Computed values

With LAK on r²SCAN geometries, we obtain for an O atom (bonded to 2 In and 2 Ga; 3.66 Å from the defect) at interstitial H (charge +1; as a hydroxyl; nearest metals In at 2.6 Å, In at 2.6 Å, Zn at 2.8 Å, Ga at 3.0 Å and Ga at 3.0 Å) in amorphous InGaZnO4 of low density (5.53 g/cm³) (remark: such values missed their lab check; a learned potential made the glass) a ¹⁷O quadrupolar coupling constant C_Q of 1.51 MHz.